Computed values

* a C dangling bond (backed by three Si, a C adatom over a second-layer C) with added SH near the interface of SiO2 on the polar faces of 4H-SiC, 0.4 Å into the amorphous SiO2 from interface 1, the Si face, (0001), of 4H-SiC against SiO2: r²SCAN (remark: one site in one model; a lower structure may be missing; the passivant also bonds to other atoms; the defect moves or rebonds away from this site; the same calculation in HSE06 missed its lab check) E<sub>t</sub> − E<sub>v</sub> (+2/+1), 4H-SiC 0.31 eV